First-principles data

With r2SCAN, we obtain for Ba2ZrTiO6 (Fm-3m, No. 225) (remark: doubtful: it includes the strain energy of another functional's geometry) a formation energy of -3.52 eV per atom.
Calculations on Cu2CoNi9O16 (P-4m2, No. 115) with PBE+U yield a formation energy of -1.05 eV per atom.
With LDA, we obtain for Cu6SbAsS8 (Pm) (remark: doubtful: it includes the strain energy of another functional's geometry) a formation energy of -0.30 eV per atom.
Calculations on RbNa7Co2O6 (C2/m, No. 12) with PBE+U yield a formation energy of -1.49 eV per atom.
With PBEsol, we obtain for RuPtCu2Al8 (C2, No. 5) (remark: doubtful: it includes the strain energy of another functional's geometry) a formation energy of -0.37 eV per atom.
With PBEsol, we obtain for CrFePt3Ni3 (P-4m2, No. 115) (remark: doubtful: it includes the strain energy of another functional's geometry) a formation energy of -0.13 eV per atom.
With SevenNet-l3i5+D3(BJ) (machine-learned potential), we obtain for Ga2SeS (R3m) a formation energy of -0.63 eV per atom.
With LDA, we obtain for BiSbS3 (R3m, No. 160) a formation energy of 0.08 eV per atom.
With PBE, we obtain for Be3ZnO3Te (Pm, No. 6) (remark: doubtful: it includes the strain energy of another functional's geometry) a formation energy of -1.64 eV per atom.
Calculations on Sr2FeVO6 (P4/mmm) with PBEsol yield a formation energy of -2.53 eV per atom.
In experiments on CrN (Fm-3m), the formation enthalpy is -123.1 kJ/mol (298 K). With SevenNet-l3i5 (machine-learned potential), we obtain for CrN (I4/mmm) (remark: doubtful: it includes the strain energy of another functional's geometry) a formation energy of -0.27 eV per atom.
Calculations on SnWO5 (Pm, No. 6) with PBE (remark: doubtful: it includes the strain energy of another functional's geometry) yield a formation energy of -1.72 eV per atom.
Calculations on CaPbTi2O6 (Imm2, No. 44) with PBEsol yield a formation energy of -2.82 eV per atom.
With PBE+D3, we obtain for InGa3Al2N6 (P3m1) (remark: doubtful: it includes the strain energy of another functional's geometry) a formation energy of -0.65 eV per atom.
Calculations on Ge2SbScSe5 (P3m1, No. 156) with rev-vdW-DF2 yield a formation energy of -0.65 eV per atom.
With rev-vdW-DF2, we obtain for W2Re2SeTe7 (P3m1, No. 156) a formation energy of 0.04 eV per atom.
Calculations on InGaAlSb3 (P3m1) with SevenNet-0 (machine-learned potential) yield a formation energy of -0.14 eV per atom.
With MACE-MPA-0 (machine-learned potential), we obtain for InAlO3 (R32, No. 155) a formation energy of -2.36 eV per atom.
Calculations on InAl5Sb6 (P3m1, No. 156) with MACE-MPA-0+D3(BJ) (machine-learned potential) yield a formation energy of -0.07 eV per atom.
In the lab, GeS (Pnma) shows a formation enthalpy of -0.358 eV/atom (298 K). With PET-MAD-S 1.6 (machine-learned potential), we obtain for GeS (F-43m, No. 216) a formation energy of 0.10 eV per atom.
With r2SCAN, we obtain for Hf3ZrO8 (Amm2) a formation energy of -3.85 eV per atom.
With PBE+D3(BJ), we obtain for ordered HfS1.5Se0.5 (P3m1, No. 156) a formation energy of -1.60 eV per atom.
Calculations on W5Mo2 (Fmmm, No. 69) with SevenNet-0 (machine-learned potential) yield a formation energy of -0.01 eV per atom.
Calculations on ordered In0.5Al0.5Sb (P3m1, No. 156) with PBEsol yield a formation energy of -0.09 eV per atom.
With MACE-MPA-0 (machine-learned potential), we obtain for ordered Zr0.75Hf0.25O2 (Pmm2, No. 25) a formation energy of -3.54 eV per atom.
With PBEsol, we obtain for CuAl3 (P4/mmm, No. 123) a formation energy of -0.10 eV per atom.
With PBEsol, we obtain for FeGeSi (Ima2) (remark: doubtful: it includes the strain energy of another functional's geometry) a formation energy of -0.17 eV per atom.
With PBEsol, we obtain for Cs2PbSnIBr5 (Pmmm, No. 47) a formation energy of -1.34 eV per atom.
With PBE, we obtain for MnFe7B4 (Cmm2, No. 35) (remark: doubtful: it includes the strain energy of another functional's geometry) a formation energy of -0.28 eV per atom.
With SevenNet-l3i5 (machine-learned potential), we obtain for TiMoCN (R3m, No. 160) a formation energy of -0.75 eV per atom.
With PBEsol, we obtain for In2Ga2Al3Sb7 (I-4m2, No. 119) a formation energy of -0.09 eV per atom.
With r2SCAN, we obtain for Co3Al4 (C2/m) (remark: doubtful: it includes the strain energy of another functional's geometry) a formation energy of -0.35 eV per atom.